Simulation summary

When hydroxylated MgO(111), with 13.1 bridging OH per nm², after adsorbing 4.4 HCl per nm² (0.92 nm² cell) is calculated with r2SCAN+rVV10 (remark: a rebuilt layer, which a real surface needn't reach; from a provisional projection), the ICOHP(H-O), mean for added H bonded to 1 O is -8.25 eV and the ⟨ICOBI⟩(H–O), added H, CN_O = 1 is 0.66.